Computed values

Th2(BO4)(PO4) (space group P2_1/c, No. 14) | DFT-r2SCAN | mean electron effective mass: 37.00 m_e